Task: estimate the LAK with a full core hole on r2SCAN geometries result for the O atom (of those within 4 Å) whose 1s level changes most at an O vacancy (charge +2) in amorphous InGaZnO4 (remark: such values missed their lab check; a learned potential made the glass; some sites include a lasting rearrangement of the glass).
Answer: site-averaged O K-edge XANES onset energy (9 sites with 2 In, 1 Ga, and 1 Zn nearest neighbors, 0.25 Mb cross-section criterion, 1 eV broadening, energy scale aligned with the measured ZnO peak) 531.68 eV, O K-edge XANES onset at 0.25 Mb (mean of the 6 sites with 3 In and 1 Ga nearest neighbours, broadened by 1 eV, energy scale aligned to the measured ZnO peak) 531.67 eV, O K-edge XANES onset at 0.25 Mb (mean of the 4 sites with 3 In and 1 Zn nearest neighbours, broadened by 1 eV, energy scale aligned to the measured ZnO peak) 531.63 eV, O K-edge XANES onset at 0.25 Mb (mean of the 6 sites with 1 In and 2 Ga nearest neighbours, broadened by 1 eV, energy scale aligned to the measured ZnO peak) 532.20 eV, site-averaged O K-edge XANES onset energy (6 sites with 1 In, 1 Ga, and 1 Zn nearest neighbors, 0.25 Mb cross-section criterion, 1 eV broadening, energy scale aligned with the measured ZnO peak) 531.54 eV and site-averaged O K-edge XANES onset energy (9 sites with 1 In, 1 Ga, and 2 Zn nearest neighbors, 0.25 Mb cross-section criterion, 1 eV broadening, energy scale aligned with the measured ZnO peak) 532.07 eV